{"compound": "ordered InP₀.₅Sb₀.₅", "space_group": "P-4m2, tetragonal", "system": "at 6 GPa", "method": "vdW-DF3-opt2", "density of states within about 0.2 eV of the Fermi level [states/eV per atom]": 0.380, "mean Fermi velocity [10⁵ m/s]": 10.03}
{"compound": "TiNbO₄", "space_group": "I-4m2, tetragonal", "system": "on the lattice of HfNbO4", "method": "PBEsol", "remark": "doubtful: the cells may be in different spin or electronic states, so their differences needn't come from the stated change", "density of states within about 0.2 eV of the Fermi level [states/eV per atom]": 0.682}
{"compound": "Sc₃CoGa", "space_group": "P6₃/mmc, hexagonal", "method": "PBEsol", "density of states within about 0.2 eV of the Fermi level [states/eV per atom]": 0.861}
{"compound": "TiRu4Al3", "space_group": "P4/mmm", "method": "mBEEF", "density of states within about 0.2 eV of the Fermi level [states/eV per atom]": 0.701}
{"compound": "Ta₃Ni₄", "space_group": "I4/mmm, tetragonal", "system": "-0.8% biaxial strain in the (110) plane", "method": "PBEsol", "density of states within about 0.2 eV of the Fermi level [states/eV per atom]": 0.512, "energy relative to the unstrained cell [meV/atom]": 2.423, "mean in-plane stress, positive in tension [GPa]": -3.678}
{"compound": "Sc₂CoAl₄Ge₂", "space_group": "I4/mmm, tetragonal", "system": "-3.6% biaxial strain in the (100) plane", "method": "PBEsol", "density of states within about 0.2 eV of the Fermi level [states/eV per atom]": 0.283, "energy relative to the unstrained cell [meV/atom]": 34.96, "mean in-plane stress, positive in tension [GPa]": -10.10}
{"compound": "Sc₄SeS₂", "space_group": "R-3m, rhombohedral", "method": "rVV10", "density of states within about 0.2 eV of the Fermi level [states/eV per atom]": 0.602, "shear modulus (Hill average) [GPa]": 43.14, "Young's modulus (Hill average) [GPa]": 110.0, "elastic constant C11 [GPa]": 146.2, "elastic constant C12 [GPa]": 35.24, "elastic constant C13 [GPa]": 57.91}
{"compound": "MnFe2Pt2Pd5", "space_group": "P4mm", "system": "-1.6% biaxial strain in the (001) plane", "method": "PBEsol", "density of states within about 0.2 eV of the Fermi level [states/eV per atom]": 1.027, "spin polarisation near the Fermi level [%]": -23.86, "largest spin moment on one atom [μB]": 3.659, "mean in-plane stress, positive in tension [GPa]": -4.132}
{"compound": "MgZn2", "space_group": "C2/c", "method": "r²SCAN+D4", "density of states within about 0.2 eV of the Fermi level [states/eV per atom]": 0.245}
{"compound": "HfAu₄Cd", "space_group": "C2/m, monoclinic", "method": "PBEsol", "density of states within about 0.2 eV of the Fermi level [states/eV per atom]": 0.317, "shear modulus (Hill average) [GPa]": 39.54, "Young's modulus (Hill average) [GPa]": 108.8, "Poisson's ratio (Hill average)": 0.375, "longitudinal speed of sound in a polycrystal [km/s]": 3.458, "transverse speed of sound in a polycrystal [km/s]": 1.546}
{"compound": "Fe₅Cd", "space_group": "Cmmm, orthorhombic", "method": "HSE06", "density of states within about 0.2 eV of the Fermi level [states/eV per atom]": 0.378, "spin polarisation near the Fermi level [%]": -37.83, "largest spin moment on one atom [μB]": 3.274}
{"compound": "HfIr", "space_group": "P4/mmm, tetragonal", "method": "mBEEF", "density of states within about 0.2 eV of the Fermi level [states/eV per atom]": 0.696, "mean Fermi velocity [10⁵ m/s]": 5.462}
{"compound": "Co₃Pt", "space_group": "I4/mmm, tetragonal", "system": "-4.5% uniaxial strain along [001]", "method": "r2SCAN", "density of states within about 0.2 eV of the Fermi level [states/eV per atom]": 0.888, "spin polarisation near the Fermi level [%]": -73.18, "largest spin moment on one atom [μB]": 1.997}
{"compound": "MnPt2Sn", "space_group": "Fm-3m", "method": "LDA", "density of states within about 0.2 eV of the Fermi level [states/eV per atom]": 0.557, "mean Fermi velocity [10⁵ m/s]": 5.942, "spin polarisation near the Fermi level [%]": -28.86, "largest spin moment on one atom [μB]": 3.519}
{"compound": "HfNi2Al5", "space_group": "I4/mmm", "system": "-4.5% biaxial strain in the (001) plane, other dimensions held", "method": "vdW-DF3-opt1", "density of states within about 0.2 eV of the Fermi level [states/eV per atom]": 0.252, "energy relative to the unstrained cell [meV/atom]": 62.24, "mean in-plane stress, positive in tension [GPa]": -17.10}
{"compound": "CuNb₂Sb₃", "space_group": "P-4m2, tetragonal", "method": "SOGGA", "density of states within about 0.2 eV of the Fermi level [states/eV per atom]": 0.581, "shear modulus (Hill average) [GPa]": 86.31, "Young's modulus (Hill average) [GPa]": 215.1, "elastic constant C11 [GPa]": 215.4, "elastic constant C12 [GPa]": 113.5, "elastic constant C13 [GPa]": 88.82}
{"compound": "Al₄BN₄As", "space_group": "R3m, rhombohedral", "method": "r²SCAN+rVV10", "density of states within about 0.2 eV of the Fermi level [states/eV per atom]": 0.082}
{"compound": "PtSeTe", "space_group": "P3m1", "method": "LDA", "density of states within about 0.2 eV of the Fermi level [states/eV per atom]": 0.362, "mean Fermi velocity [10⁵ m/s]": 5.294}
{"compound": "Sc₂AuGa₃", "space_group": "P3m1, trigonal", "system": "+5.4% shear strain between [0001] and [11-20]", "method": "r2SCAN", "density of states within about 0.2 eV of the Fermi level [states/eV per atom]": 0.232, "energy relative to the unstrained cell [meV/atom]": 11.54, "shear stress [GPa]": 3.722}
{"compound": "Na₃Ga", "space_group": "P4/mmm, tetragonal", "method": "HSE06", "density of states within about 0.2 eV of the Fermi level [states/eV per atom]": 0.413, "mean Fermi velocity [10⁵ m/s]": 6.823}
{"compound": "MnAuNiAl", "space_group": "Pmmm, orthorhombic", "method": "PBEsol", "remark": "not the ground state", "density of states within about 0.2 eV of the Fermi level [states/eV per atom]": 0.815, "mean Fermi velocity [10⁵ m/s]": 2.223, "spin polarisation near the Fermi level [%]": -69.27, "largest spin moment on one atom [μB]": 3.056, "magnetocrystalline anisotropy (positive for an easy axis) [meV/atom]": -0.149, "magnetocrystalline anisotropy per volume (positive for an easy axis) [MJ/m³]": -1.791}
{"compound": "NbMoB", "space_group": "Cmcm, orthorhombic", "method": "vdW-DF-C09", "density of states within about 0.2 eV of the Fermi level [states/eV per atom]": 0.415}
{"compound": "rutile VO2", "space_group": "P42/mnm", "system": "-2.25% uniaxial strain along [110]", "method": "r2SCAN", "density of states within about 0.2 eV of the Fermi level [states/eV per atom]": 0.462, "spin polarisation near the Fermi level [%]": 100, "largest spin moment on one atom [μB]": 0.973, "energy relative to the unstrained cell [meV/atom]": 7.727, "uniaxial stress, positive in tension [GPa]": -11.54}
{"compound": "CoNiAl3", "space_group": "Imm2", "system": "+1% biaxial strain in the (100) plane, other dimensions held", "method": "r2SCAN", "density of states within about 0.2 eV of the Fermi level [states/eV per atom]": 0.591, "energy relative to the unstrained cell [meV/atom]": 2.588, "mean in-plane stress, positive in tension [GPa]": 3.292}